First-principles data

SrSmO(BO3) (Amm2, orthorhombic); GGA-PBEsol; theoretical density: 5.36 g cm⁻³
LiRhGeO4 (Imma, orthorhombic); r²SCAN; theoretical density: 5.63 g cm⁻³; decomposition energy (negative if stable): -58 meV/atom; cohesive energy Ec: 4.86 eV/atom; vs measured: LiRhGeO4 (spinel): density = 5.55 g/cm³ (X-ray density)